DFT results

a pair of neutral Be and Mg atoms in vacuum (state: lowest found, energy reference: free atoms) was studied in scalar-relativistic ωB97M-V (remark: not checked against measurements), where its interaction energy (0.25 Å apart) equals 783.8 eV, its interaction energy (0.3 Å apart) equals 560.5 eV, its interaction energy (0.35 Å apart) equals 415.0 eV, its interaction energy (0.4 Å apart) equals 308.8 eV, its interaction energy (0.45 Å apart) equals 231.0 eV and its interaction energy (0.5 Å apart) equals 174.2 eV.